{"formula": "single platinum adatom on silver (111) subjected to 3% in-plane biaxial compression", "xc": "transition-state theory on PBEsol with r²SCAN+rVV10's prefactor", "remark": "not checked against measurements; only a scale, as the barrier is under 3 kT", "rate per path of hopping in the easiest direction (25 °C) [s⁻¹]": 2.9e+11, "rate per path of hopping in the easiest direction (100 °C) [s⁻¹]": 4e+11, "rate per path of hopping in the easiest direction (250 °C) [s⁻¹]": 5.7e+11, "rate per path of hopping in the easiest direction (400 °C) [s⁻¹]": 6.9e+11}
{"formula": "single W adatom on Ag-substituted Cu(111) (Ag in 1/4 of the top layer)", "xc": "transition-state theory on PBEsol with r²SCAN+rVV10's prefactor", "remark": "not checked against measurements; the added element's arrangement is assumed", "rate per path of hopping in the easiest direction (25 °C) [s⁻¹]": 4700, "rate per path of hopping in the easiest direction (100 °C) [s⁻¹]": 250000, "rate per path of hopping in the easiest direction (250 °C) [s⁻¹]": 2.4e+07, "rate per path of hopping in the easiest direction (400 °C) [s⁻¹]": 2.9e+08}